Calculated properties

[harmonic transition-state theory on r2SCAN+rVV10//rev-vdW-DF2] the reaction CH3NHCCH2* → CH2CNHCH2* + H* on Co(0001) (remark: the same calculation in rev-vdW-DF2 missed its lab check on barriers): log10(kf/s⁻¹) at 200 °C = 3.1, log10(kf/s⁻¹) at 300 °C = 4.8, log10(kf/s⁻¹) at 400 °C = 6.0, log10 of the reverse rate coefficient in s⁻¹ per surface site at 300 °C, for unit coverages of the reacting species = 4.2
[rev-vdW-DF2] adatom of hydrogen on the Al3Sc(111) surface terminated by a mixed aluminum–scandium layer, 1.1 × 10¹⁴ H atoms/cm², lowest-energy position: max. host atom displacement = 0.09 Å, deformation energy E_def of the host lattice = 0.04 eV
[PBEsol + a Boltzmann size-effect model] fully lithiated graphite (LiC6), monocrystalline, zero surface specularity, mean over crystallographic orientations (remark: not checked against measurements; its bulk resistivity comes from a calculation that missed its lab check): thin-film resistivity at 295 K and 5 nm thickness = 26.1 micro-ohm cm, thin-film resistivity at 295 K and 10 nm thickness = 17.4 micro-ohm cm, thin-film resistivity at 295 K and 20 nm thickness = 12.4 micro-ohm cm, thin-film resistivity at 295 K and 50 nm thickness = 9.01 micro-ohm cm
[r2SCAN with HSE06 band edges] α-TeO2 in P41212, N on O's site, with the pure elements as reservoirs (remark: not checked against measurements): defect formation enthalpy with the Fermi energy at midgap = 3.76 eV, ground-state defect charge for EF − EV = Eg/2 = -1 e
[DD-PBE0 on HSE06 geometries] GaN, defect pair of substitutional As on the N site and a N vacancy defect, charge 0, spin 1/2, about Cs symmetry, nucleus: Ga with 4 N at 1.94 to 1.96 Å, 5.56 Å from the atom with the most spin, mean of 2 alike (remark: the isotropic part lacks core polarization): gallium-69 contact hyperfine constant = 35.8 MHz, ⁶⁹Ga anisotropic hyperfine parameter b (A∥ = a + 2b) = 1.73 MHz
[a collision-limit estimate on r2SCAN-D4//PBE0-D3(BJ)] gas-phase reaction Rh(MeCp)(chd) → Rh(MeCp) + chd, chd: 1,3-cyclohexadiene (remark: not checked against measurements): log10 of the upper limit to the high-pressure-limit rate constant (s⁻¹) at 200 °C = -18.2, log10 of the upper limit to the high-pressure-limit rate constant (s⁻¹) at 300 °C = -11.3, log10 of the upper limit to the high-pressure-limit rate constant (s⁻¹) at 400 °C = -6.5
[r2SCAN] amorphous In-Ga-Zn oxide (In:Ga:Zn = 2:1:1), H atom (of a hydroxyl; nearest O at 0.974 and 2.52 Å; its O has Ga at 1.93 Å (which has 4 O), Zn at 2.01 Å (5 O), In at 2.30 Å (6 O)) at interstitial H (charge -1; as a hydroxyl; nearest metals Ga at 2.3 Å, Zn at 2.5 Å, In at 2.7 Å, In at 2.8 Å and Zn at 2.8 Å) (remark: such values missed their lab check, which had only other elements; a learned potential made the glass; it may ionize in a larger cell; metals trap two of the electrons, and in HSE06 such forms are almost never as stable as charge +1; includes a lasting rearrangement of the glass): C_Q(²H) = 0.277 MHz, asymmetry ηQ of the quadrupole coupling tensor = 0.04
[one-shot HSE06 on r2SCAN+rVV10 orbitals and geometries] a free-standing (110) film of 8 cation layers cut from polar orthorhombic (Pca21) Hf0.5Zr0.5O2, polar axis c, Hf and Zr in alternate planes, bare (remark: this method missed its lab check; the k-mesh can miss a band edge): ionisation potential from the bulk valence band maximum averaged over the two faces = 6.91 eV
[PBEsol on HSE06 geometries] β-Si3N4, substitutional Ga on the Si site, charge 0, spin 1/2, about Cs symmetry, nucleus: Si with 4 N at 1.72 to 1.77 Å, 1.77 Å from the atom with the most spin, mean of 2 alike: site spin magnetisation (Voronoi-cell integration) = 0.002 electrons
[r2SCAN] P substituting for Si at the (131) twin boundary in C54 TiSi2, substituting on the most compressed Si site, one solute atom per 0.73 nm², with a the shortest axis and c the longest (remark: not checked against measurements): energy of the segregated solute minus that of the solute on a substitutional site in bulk TiSi2 = 0.04 eV
[rev-vdW-DF2] the reaction Ni(tmeda)Cl2* + Al* → Ni(tmeda)Cl* + AlCl* on Al/Ni-terminated NiAl(110), tmeda: tetramethylethylenediamine: nickel-chlorine distance in the activated complex (bond being broken) = 2.33 Å, Cl–Al distance in the transition state, forming bond = 2.71 Å, ν‡ (magnitude of the imaginary frequency, fixed slab) = 78 cm^-1, net Bader charge on the adsorbate in the activated complex = 0.19 e, ZPE(TS) − ZPE(reactant state) = -0.01 eV
[r2SCAN+rVV10] polar orthorhombic Hf0.5Zr0.5O2 (space group Pca2₁), (111) film, +2% biaxial strain, Hf16Zr16O64 SQS cell, homogeneous polarization switching via the tetragonal phase (remark: not checked against measurements): activation barrier for ferroelectric switching = 47.2 meV per formula unit, half the switched polarization along c = 48.2 μC cm⁻², out-of-plane Ps = 27.5 μC cm⁻²
[r2SCAN+rVV10] clean (100)-oriented TiN surface, reaction AlHMe2 → AlMe2* + H* (AlHMe2 = hydridodimethylaluminium), lateral cell area: 1.16 nm²: dTS(Al–H) of the bond cleaved in the reaction = 3.35 Å, lower limit of the transition-state imaginary frequency = 449 cm^-1
[DLPNO-CCSD(T)/CBS//B3LYP-D4 plus ωB97M-V/SMD solvation] aqueous Si-Si bond oxidation reaction Si(OH)3-SiH3 + H2O2 (cluster model of silicon), 1 M etchant, +3 explicit H2O, multi-step oxidation (remark: this method missed its lab check; in ωB97M-V/SMD it lies below a neighboring minimum, so is no barrier from that side): free energy of TS1 (Si–O formation with H transfer) relative to the isolated reactants at 25 °C = 81.3 kJ mol⁻¹, ΔG of TS2 vs. separated reactants (H transfer, 25 °C) = 74.0 kJ mol⁻¹
[DD-r2SCAN] β-Ga2O3 in C2/m, N on O's site, on the O site with 4 Ga neighbours at a mean 2.01 Å, net spin 1 μB at charge 0 and 0 μB at charge -1, in a metastable form at charge 0 (remark: such barriers missed their lab check, and real ones can be far lower): classical electron capture barrier at charge 0 from the configuration coordinate diagram = 0.29 eV, Marcus barrier height for electron trapping at the defect with charge 0 = 0.35 eV
[r2SCAN-D4//ωB97X-D3(BJ)] gaseous ZrCl3(NMe2), name: trichloro(dimethylamido)zirconium (remark: not checked against measurements): ionization energy without geometry relaxation = 8.91 eV, vertical electron affinity (VEA) = 0.38 eV, EA_ad = 0.99 eV, VDE (anion) = 1.54 eV
[optB88-vdW on rev-vdW-DF2 geometries] bare anatase TiO2(101), ordered monolayer of the carboxylic acid C3H6O2 (R-COOH → RCOO* + H*, R = ethyl, H* on a surface anion) (remark: this kind of calculation missed its lab check; at one density or more, protons moved, so the layer isn't quite the equation's product): optimal packing density among 2.58, 3.45 and 5.17 (lowest energy per molecule) = 3.45 molecules/nm²
[PBEsol] AlAs in F-43m, No. 216, [110] tensile deformation with full transverse and shear relaxation (remark: the same calculation in r2SCAN missed its lab check): ideal tensile strength σ_ideal at the first Cauchy stress maximum = 12.3 GPa
[rev-vdW-DF2] the reaction cyclo[C(CHCH)CHCHCHCH]* → cyclo[C(CHC)CHCHCHCH]* + H* on Ru(0001) (remark: not checked against measurements): reaction energy for separately adsorbed reactants and products = -0.24 eV
[PBEsol on r2SCAN+rVV10 geometries] a shorted capacitor of polar (Pca21) Hf0.5Zr0.5O2 (111) between Ru(0001) electrodes, 6 cation planes thick, ordered alloy, hcp Ru strained to fit the film, abrupt single-domain model, polarization counted from cubic fluorite, with W in place of all the outermost cations and 1 O added for each outermost cation at its top interface, polarized away from the top interface (remark: the same calculation in HSE06 missed its lab check; the film became distorted at an interface): n-type Schottky barrier with polarisation pointing away from the interface = 1.51 eV, n-type Schottky barrier with polarisation pointing towards the interface = 1.71 eV, hole Schottky barrier height with polarization pointing away from the interface = 2.45 eV, φBp at the interface where P points from the film into the electrode = 2.25 eV
[r2SCAN] non-crystalline InGaZnO4, 12 O atoms (those within 4 Å of the defect) at an O vacancy (charge +2; the missing O was bonded to 3 In and 1 Zn; nearest metals Zn at 1.7 Å, In at 2.2 Å, In at 2.3 Å, Ga at 3.1 Å and Ga at 3.3 Å) (remark: not checked against measurements; a learned potential made the glass; includes a lasting rearrangement of the glass; without the cell's charged background, about 0.2 eV higher per unit of positive charge): mean initial-state O 1s core-level shift (CLS) in binding energy vs. the same atoms without the defect = -0.05 eV
[r2SCAN-D4//ωB97X-D3(BJ)] reactant-complex minimum on the gas-phase potential energy surface for the silylation ScCl3 + Si2H6 → Sc(SiH3)Cl2 + SiH3Cl, in the singlet electronic state (remark: not checked against measurements): H(298 K) − ΣH(free reactants, 298 K) = -45.7 kJ mol⁻¹
[DD-r2SCAN] α-Al2O3 in R-3c, No. 167, substitutional Li on the Al site, lowest-energy configuration for each charge state (remark: not checked against measurements): relaxation volume ΔV_rel of the 0 charge state = 3.5 Å^3, rate of change of formation energy with (001) in-plane biaxial tensile strain at charge 0 = -157 meV/%, dE_f/dε for uniaxial stress ∥ [100] (ε > 0 in tension, q = 0, min. over orientations) = -90 meV/%, maximum ∂E_form/∂ε over orientations, uniaxial tension along [100] with lateral relaxation, charge state 0 = -13 meV/%
[r2SCAN+rVV10] clean W(110), reaction TiCl4 → TiCl3* + Cl* (dissociative adsorption), 1.13 nm² slab cell (remark: not checked against measurements): E(product, best site found) − E(separated reactants) = -3.79 eV